Compound; Space group; System; Method; Work function [eV]
Y2PtIn; -; (110) film, about 10 Å thick (on the ordered crystal's own axes); DFT-r2SCAN; 3.35
Zr2TiN; P63/mmc; (11-20) surface, 4.8 Å film; DFT-r2SCAN; 3.19